{"compound": "Ta2O5", "space_group": "Pmmn", "system": "(010) face, 6.5 Å slab", "measured": "Ta2O5 (phase not stated): electron affinity = 3.3 eV", "method": "PBEsol", "electron affinity [eV]": 3.8}